HfTiTaSn (P4mm) by DFT (LDA) → theoretical band gap 0.0 eV
rhombohedral indium monoselenide, +2.25% shear strain between [1-100] and [11-20] by HSE06+D3 → theoretical band gap 1.2 eV; vs experiment: unstrained InSe (γ, R3m): band gap = 1.29 eV
NbS₂Cl₂ (C2/m) by r2SCAN+rVV10 → theoretical band gap 1.6 eV; vs experiment: band gap = 1.89 eV (single crystal, 298 K, indirect, optical absorption)
RuAgZnSn (F-43m) by hybrid DFT (HSE06) → theoretical band gap 0.0 eV